| crystal | system | theory | number of surviving As vacancies | number of surviving Ga vacancies | number of surviving In vacancies | number of surviving interstitials, off-site atoms and antisites | N_repl (same-species replacements) | final displacement of the primary knock-on atom [Å] |
|---|---|---|---|---|---|---|---|---|
| InGaAs2 | recoiling As atom, CuAu-ordered zinc blende structure, bonded to 2 Ga and 2 In, 144-atom cell at 0 K, kicked along [1 -0.15 -0.7], 42° from pointing at a bonded neighbour, on a line that passes 1.1 Å from the As atom 4.2 Å ahead, one trajectory after a recoil of 15.7 eV | r²SCAN molecular dynamics | 1 | 0.00 | 0.00 | 2 | 0.00 | 5.2 |